## Tc2O3Br4 (C2/m)
r2SCAN+rVV10 results
net spin moment: 0.00 μB/atom

## ZnPd5Zr (P4/mmm)
r²SCAN results
Zr 4d partial density of states at the Fermi level per eV per Zr atom: 0.69
Pd 4d partial density of states at the Fermi level per eV per Pd atom: 0.15
Zn 3d partial density of states at the Fermi level per eV per Zn atom: 0.008

## IrInSr2O6 (Fm-3m)
r²SCAN results
Fermi-level DOS including spin-orbit effects: 0.26 per eV per atom

## Ga4Rh4Ca3 (I-43m)
r²SCAN results
principal component of the electric field gradient at the calcium site: -5.32 ×10²¹ V/m²
ηQ(Ca): 0.00
size of the Ca NMR quadrupolar coupling CQ: 5.25 MHz
highest ν_NQR(Ca): 1.12 MHz
principal component of the electric field gradient at the rhodium site: -4.91 ×10²¹ V/m²
ηQ(Rh): 0.00

## C6H6AgN3O4 (P2_1/c)
r²SCAN results
r²SCAN bandgap excluding SOC: 3.58 eV

## Ti2Rb3Cl9 (Cmc2_1)
r2SCAN+U+rVV10 shifted to the HSE06 gap results
index of refraction for a-polarized light (589 nm): 1.82
refractive index along the b axis at 589 nm: 1.80
index of refraction along c at a wavelength of 589 nm: 1.85

## MnPbNaCl6 (C2)
r2SCAN+U+rVV10 shifted to the HSE06 gap results
long-wavelength index of refraction: 2.13
high-frequency dielectric constant ε∞: 4.53
index of refraction at 589 nm: 1.68
static electronic birefringence: 0.236
refractive-index anisotropy at 589 nm: 0.417
direct absorption edge (α = 1 μm⁻¹): 1.48 eV

## Ta2Fe2O7 (C2/m)
HSE06 results
largest magnitude of the magnetisation integrated over one Fe-centred atomic sphere: 3.46 μB